Computed values

Crystal, Case, Theory, Remark, Result
hydroxylated monoclinic HfO2 (-111) facet with 2.3 terminal OH and 2.3 μ-OH groups per nm², "surface O atom (bonded to Hf, and to Si of the adsorbate; accepting an H bond from O; level with the adsorbate-free surface's top heavy atom) beside the adsorbed product of the step O-SiH2(NEt2)* + H2O → O-SiH2(OH)* + HNEt2 (earlier: SiH2(NEt2)2 binds at O-H and loses NEt2 as HNEt2), coverage 0.76 per nm²", r2SCAN on r2SCAN+rVV10 geometries, the product may have lower forms, "ground-state Bader charge of O -1.46 e; Q_Bader of O (final state, incl. core-hole charge) -0.84 e"
α-cristobalite SiO2(101) with 4.9 single silanols per nm², "O atom (in ClH2NOV; bonded to V; accepting 2 H bonds from O) of the adsorbed product of the step O-VOCl2* + NH3 → O-VOCl(NH2)* + HCl (earlier: VOCl3 binds at O-H and loses Cl as HCl), coverage 0.61 per nm²", r2SCAN on r2SCAN+rVV10 geometries, the product may have lower forms, "ground-state Bader charge of O -0.84 e; Q_Bader of O (final state, incl. core-hole charge) -0.53 e; Bader electron gain ΔN of the adsorbate in response to core ionization (overestimates the transferred charge) 0.26"
(0001)-oriented α-Al2O3 with its surface hydroxylated to 15.3 bridging OH per nm², "surface O atom (bonded to 2 Al, and to Sb of the adsorbate; accepting an H bond from O; 0.1 Å above the adsorbate-free surface's top heavy atom) beside the adsorbed product of the step O-H* + Sb(NMe2)3 → O-Sb(NMe2)2* + HNMe2, coverage 0.73 per nm²", r2SCAN on r2SCAN+rVV10 geometries, "the product may have lower forms; less sure, as electrons probably drifted into a level that the hole pulls down", "Q_Bader of O (final state, incl. core-hole charge) -0.87 e"
C-type yttrium oxide, "Al atom occupying an Y lattice site next to an Al atom occupying an Y lattice site, charge 0, on the Y site with 6 O at 2.25 to 2.33 Å and the Y site with 6 O at 2.28 Å", r²SCAN, -, "Bader partial charge q on one oxygen atom lying 1.5 Å from the defect center -1.52 e; Bader partial charge q on one oxygen atom lying 1.7 Å from the defect center -1.55 e; Bader partial charge q on one oxygen atom lying 2.5 Å from the defect center -1.54 e; Bader partial charge q on one oxygen atom lying 2.7 Å from the defect center -1.56 e; Bader partial charge q on one yttrium atom lying 2.7 Å from the defect center 2.21 e; net Bader charge of one oxygen atom located 2.8 Å from the center of the defect, for the lower-valued of 2 kinds of site there -1.58 e"